Calculated properties

We ran PBEsol on HSE06 geometries on aluminum replacing boron (AlB) in h-BN (at the measured lattice, charge -1, spin 1/2, about Cs symmetry, nucleus: N with 3 B at 1.44 to 1.50 Å, 1.5 Å from the atom with the most spin) (remark: this charge is never the stable one) and found that its isotropic ¹⁴N hfcc is 22.5 MHz, its ¹⁴N anisotropic hyperfine constant b (A∥ = a + 2b) is 3.50 MHz, its ¹⁴N nuclear quadrupole coupling constant is 0.94 MHz and its local spin population from Voronoi analysis is 0.077 electrons.